Calculated properties

NiAgSn2 (space group P-3m1) | DFT (r2SCAN) | states at the Fermi level 0.38 per eV per atom
GaVNbC (space group P63mc, hexagonal) | DFT (r2SCAN) | states at the Fermi level 0.55 per eV per atom
Rh4BaNaP4 (space group Cmmm, orthorhombic) | DFT (r2SCAN) | states at the Fermi level 0.34 per eV per atom
Rh10As4P (space group R-3m, rhombohedral) | DFT (r2SCAN) | states at the Fermi level 0.34 per eV per atom
Ti2TeSe3 (space group Pm, monoclinic) | r2SCAN+rVV10 | states at the Fermi level 0.24 per eV per atom
ZnCuPt2Hf2 (space group Ibam, orthorhombic) | DFT (r2SCAN) | states at the Fermi level 0.41 per eV per atom
Al2Mg3Ba (space group C2/m, monoclinic) | DFT (r2SCAN) | states at the Fermi level 0.47 per eV per atom
Co2WNbTa2 (space group Fmm2, orthorhombic) | DFT (r2SCAN) | states at the Fermi level 0.79 per eV per atom